Calculated properties

[r2SCAN+rVV10] Re (0001) deposited on WB (112) (α-MoB structure): W_sep = 5.05 J m-2, metal–substrate work of adhesion Wa (not exceeding 2σ_metal) = 5.05 J m-2, contact angle θ = 55 degrees, interfacial separation = 1.63 Å
[r2SCAN+rVV10 with HSE06 band edges] film of fergusonite GdNbO₄ (110) on rhombohedral CaSnF₆ (01-12) (remark: 4f levels left out): valence-band edge of GdNbO₄ above that of CaSnF₆ = 3.98 eV, conduction-band edge of GdNbO₄ above that of CaSnF₆ = 1.19 eV
[r2SCAN with HSE06 band edges] SiGe (110) with a HfGe₂ overlayer: Schottky barrier Φn = 0.77 eV, Schottky barrier Φp = 0.26 eV
[r2SCAN+rVV10 with HSE06 band edges] NiAl (110) deposited on Al₂O₃ (100) (β-gallia structure): Schottky barrier Φn = 2.49 eV
[DFT (r2SCAN)] In in place of Al or Ga at the interface of Al0.5Ga0.5As on GaAs(001), 1.56×10¹⁴ per cm²: impurity segregation energy (interface minus bulk GaAs) = -0.05 eV, impurity segregation energy (interface minus bulk Al₀.₅Ga₀.₅As) = 0.02 eV, partitioning energy (bulk Al₀.₅Ga₀.₅As minus bulk GaAs) = -0.07 eV, change in the band discontinuities ΔEv and ΔEc (Al₀.₅Ga₀.₅As minus GaAs) = 0.00 eV
[DFT (r2SCAN)] crystalline NbC on amorphous HfSiO4 with 7 O/nm² between them (remark: a learned potential made the glass): vacuum work function of the electrode cleaved from the insulator = 5.215 eV
[DFT (r2SCAN)] TaS2 on ZnO(0001): interfacial energy = -0.53 J m-2
[r2SCAN+rVV10] film of cubic InAs (110) on zinc-blende ZnTe (110): valence-band edge of InAs above that of ZnTe = 0.01 eV